Within r2SCAN meta-GGA, Ni6Ge2Si (No. 189) is found to have a calculated density of 8.40 g/cc, an energy above the convex hull of competing phases of -13 meV/atom, a cohesive energy E_c of 4.85 eV per atom and a D(E_F) of 0.26 per eV per atom.
Within r2SCAN meta-GGA, Ba2Rh5B4 (barium rhodium boride) (No. 12) is found to have a calculated density of 7.55 g/cc, an energy above the convex hull of competing phases of 46 meV/atom, a cohesive energy E_c of 5.57 eV per atom and a D(E_F) of 0.34 per eV per atom.